compound & system & method & remark & ⁶⁷Zn quadrupole coupling constant (C_Q) [MHz] \\
\hline
InGaZnO4 in a low-density amorphous state at 5.24 g/cm³ & Zn atom (bonded to 4 O at 1.87 to 2.10 Å), quenched structure 6, no defects & HSE06 on r²SCAN geometries & such values missed their lab check; a learned potential made the glass; the sign means little, as η is near 1 & -31.2 \\